Simulation summary

[hybrid DFT (HSE06)] low quartz (silicon dioxide), Mg(Si)–F(i) pair (remark: Mg_Si–F_i(-3) may not be converged; Mg_Si–F_i can rearrange into a lower defect; shallow levels aren't counted): most negative stable charge state = -3 e
[hybrid DFT (HSE06)] m-zirconium oxide, Ta(Zr)–V(Zr) pair (remark: shallow levels aren't counted): most negative stable charge state = -3 e